δ-gallium(II) selenide (P63mc), 2D sheet, 3-layer stack by PBE+D3(BJ) -> average nearest-neighbour interatomic distance 2.468 Å, thickness d from the bottommost to the topmost atom 20.77 Å, mean layer spacing 7.967 Å
CuSe (copper monoselenide) (P4/nmm), 2D sheet, 3-layer stack by PBE+D3(BJ) -> average nearest-neighbour interatomic distance 2.425 Å, thickness d from the bottommost to the topmost atom 13.70 Å, mean layer spacing 5.270 Å
HgMgTe3Zn (P3m1), (11-20) facet, t_film = 4.5 Å by PBEsol -> average nearest-neighbour interatomic distance 2.643 Å, separation of the film's two opposite outermost atomic planes 2.885 Å, minimum atomic pair distance r_min 2.553 Å
PtS2Te2Zr (Pm), 2D sheet, thickness 1 layer by rev-vdW-DF2 -> average nearest-neighbour interatomic distance 2.548 Å, thickness d from the bottommost to the topmost atom 3.538 Å, unit-cell parameter a 3.736 Å, unit-cell parameter b 6.193 Å
AlIn2P3 (I-4m2), (100) facet, t_film = 8.1 Å by PBEsol -> average nearest-neighbour interatomic distance 2.438 Å, separation of the film's two opposite outermost atomic planes 6.614 Å, minimum atomic pair distance r_min 2.340 Å
Au3In2Ga4 (P-3m1), (0001) surface, 10.8 Å film by PBEsol -> average nearest-neighbour interatomic distance 2.659 Å, separation of the film's two opposite outermost atomic planes 8.895 Å, minimum atomic pair distance r_min 2.604 Å
CoFe (P21/m), (010) surface, 7.9 Å film by PBEsol -> average nearest-neighbour interatomic distance 2.374 Å, separation of the film's two opposite outermost atomic planes 5.955 Å, minimum atomic pair distance r_min 2.350 Å
C3Ge2Si4Sn (R3m), (11-20) facet, t_film = 5.3 Å by PBE -> average nearest-neighbour interatomic distance 2.025 Å, separation of the film's two opposite outermost atomic planes 4.884 Å, minimum atomic pair distance r_min 1.543 Å
BaGeLi2S4 (I-42m), (100) facet, t_film = 6.7 Å by r2SCAN -> average nearest-neighbour interatomic distance 2.376 Å, separation of the film's two opposite outermost atomic planes 6.042 Å, minimum atomic pair distance r_min 2.188 Å
CuP3Si2 (P3m1), (11-20) facet, t_film = 5.6 Å by PBE -> average nearest-neighbour interatomic distance 2.239 Å, separation of the film's two opposite outermost atomic planes 4.466 Å, minimum atomic pair distance r_min 2.146 Å
GeO (germanium(II) oxide) (P4/nmm), 2D sheet, 5-layer stack by r2SCAN+rVV10 -> average nearest-neighbour interatomic distance 2.055 Å, thickness d from the bottommost to the topmost atom 19.33 Å, mean layer spacing 4.310 Å
CHfNZr (P4/mmm), (110) facet, t_film = 6.9 Å by PBEsol -> average nearest-neighbour interatomic distance 2.227 Å, separation of the film's two opposite outermost atomic planes 4.725 Å, minimum atomic pair distance r_min 2.151 Å